r²SCAN+rVV10 run on porous OSG (SiCOH) with CH3/Si = 2/3 (Si27C18O45H54 cell), reaction Si-CH3 + HBr → Si-Br + CH4 of one molecule with one Si-CH3 bond, one site picked for a low-lying TS, d(Si–C) = 1.84 Å, attacked Si bound to 3 O + 1 C, leaving C to 3 H + 1 Si, ∠Si–C–X = 111°, 111°, 112° (remark: this method missed its lab check on reaction energies; the glass is a bond-switching model) finished: ΔG_rxn (25 °C, gas-phase byproduct, each gas at 1 bar) = -0.92 eV, ΔG_rxn (400 °C, gas-phase byproduct, each gas at 1 bar) = -0.88 eV, ΔG_rxn (900 °C, gas-phase byproduct, each gas at 1 bar) = -0.78 eV
PBEsol on HSE06 geometries run on zincblende Si0.5Ge0.5, Sn_{Ge}-V_{Si} complex, an ordered alloy, charge 0, spin 1, about C3v symmetry, nucleus: Ge with 4 Si at 2.40 to 2.44 Å, 4.04 Å from the atom with the most spin, mean of 3 alike (remark: the ground state is unsure; probably depends on the cell's size) finished: integrated spin magnetization in the atom's Voronoi volume = 0.018 electrons
PBEsol (partly with r²SCAN force constants) + T-matrix and Boltzmann transport run on beta-silicon nitride (P6_3/m), P_{Si} defect, q = -3, P relaxed off-site to a vacancy–interstitial-like geometry, no electron–phonon scattering, defect density 1e20 cm⁻³, isotropic average (remark: the same calculation in r2SCAN missed its lab check on dopants that give free carriers; may not be converged in the phonon mesh; this method makes the pure crystal's conductivity far too high) finished: lattice thermal conductivity at room temperature with defect scattering from the mass difference only = 162 W/mK
r2SCAN meta-GGA run on amorphous In-Zn oxide (In:Zn = 2:1), 13 O atoms (those within 4 Å of the defect) at an O vacancy holding one H (charge +1; as H on metal; the missing O was bonded to 4 In; nearest metals In at 1.9 Å, In at 2.4 Å, In at 2.4 Å, In at 2.8 Å and Zn at 3.5 Å) (remark: not checked against measurements; a learned potential made the glass; without the cell's charged background, about 0.2 eV higher per unit of positive charge) finished: mean initial-state ΔEB(O 1s) relative to the same atoms with no defect = 0.11 eV
r²SCAN on HSE06 geometries run on cubic indium sesquioxide, Mg_{In}-Si_{In} complex, charge +1, spin 1/2, on the In site with 6 O at a mean 2.18 Å and the In site with 6 O at a mean 2.19 Å, about C1 symmetry, nucleus: O with 4 In at 2.13 to 2.23 Å, 2.67 Å from the atom with the most spin (remark: a lower, rearranged state exists; in a test radical the isotropic part was over 25% off the all-electron value) finished: isotropic hyperfine interaction with the oxygen-17 nucleus = -7.11 MHz, ¹⁷O anisotropic HFCC A_aniso (A∥ = A_iso + 2A_aniso) = -10.1 MHz
rev-vdW-DF2 run on a 2-atom Mg cluster on α-cristobalite SiO2(101) with 4.9 F per nm², lowest form found, unreacted with the surface (remark: the same calculation in r2SCAN+rVV10 missed its lab check) finished: binding energy per atom relative to isolated adatoms (positive = bound) = 0.02 eV, ΔE for detaching one adatom to infinite separation on the surface = 0.04 eV, formation energy per atom relative to the bulk metal = 1.22 eV, energy released per atom on forming the adsorbed cluster from free gas-phase atoms (positive if exothermic) = 0.16 eV
HISS run on Ga on Si's site near the interface of SiO2 on the polar faces of GaN, 5.7 Å into the amorphous SiO2 from interface 2, the N face, (000-1), of GaN against SiO2, at a site bonded to 4 O, Fermi level at the VBM of GaN, against α-Ga and Si (remark: one site in one model; a hybrid's energy for a metal is a doubtful reference; not checked against measurements) finished: formation energy, charge state 0 = 5.98 eV, formation energy, charge state -1 = 6.91 eV
r²SCAN+rVV10 run on charge-compensated Pr-doped tetragonal Hf0.5Zr0.5O2 (P42/nmc) with Pr on 18.8% of cation sites and vacancies on 4.69% of O sites, no applied stress, one SQS realization with cell contents Hf13Zr13Pr6O61 (remark: the tetragonal cell is distorted, and is tetragonal only on average; nearer to cubic than to tetragonal) finished: effective CN of O = 3.3, mean bond length at O sites = 2.168 Å
r2SCAN meta-GGA run on crystalline InAlP2 (P-4m2) with 3.4×10²⁰ cm⁻³ of Sn impurities at 3.12% In-site occupancy, ordered alloy, neutral dopants in a periodic supercell, undoped r2SCAN lattice parameters, without SOC (remark: not checked against measurements; its carriers are neither clearly free nor bound) finished: doped-to-undoped conduction band velocity ratio at the filling level for one electron per dopant, corrected for supercell band folding = 0.95, spectral weight of the unfolded conduction band at the level corresponding to one electron per dopant = 67 %, Sn-derived fraction of the conduction band (CB) at the nominal Fermi level for one electron per impurity = 12 %, CB weight on replaced host atom (undoped, at EF for n = N_dopant) = 1.4 %
RPBE + defect scattering theory run on tetragonal Al3Ta (tantalum trialuminide) (I4/mmm), O_{i}-V_{Ta} complex, Strukturbericht D0_22 (remark: not checked against measurements; only the initial slope, as a whole at.% may add far less; spin-orbit coupling would change it) finished: direction-averaged residual resistivity per atomic percent in the dilute limit = 84.5 μΩ cm per at.%
rev-vdW-DF2 run on reaction SiH2I2* → SiHI2* + H* on Si-terminated TaSi2(10-12) precovered with 3.9 N(CH3)2 per nm², supercell area of 1.53 nm² (remark: this method missed its lab check on clean surfaces' barriers; an adsorbed state may be short-lived; it may split as it lands; the layer rearranges into a higher form than its reference, and a lower one may exist; the barrier may be far too high, as the top wasn't joined to the reactant; no saddle, as the path falls straight to the products) finished: peak energy of the proposed reaction pathway with respect to the adsorbed reactant = 0.63 eV
DD-r²SCAN run on 4H-SiC (P63mc), Sc on Si's site next to vanadium (V, which isn't a vacancy) on Si's site, in its lowest form at each charge (remark: not checked against measurements) finished: algebraically smallest eigenvalue of Pij, the elastic dipole tensor, in the +1 charge state with EF at the valence-band edge (positive if the crystal expands) = 8.9 eV, second-largest principal value of the elastic dipole tensor Pij at q = +1 with the Fermi level at the valence band edge (positive sign for expansion) = 18.3 eV, P_max(q = +1, EF = E_VBM), largest eigenvalue of the elastic dipole tensor (positive = expansion) = 21.3 eV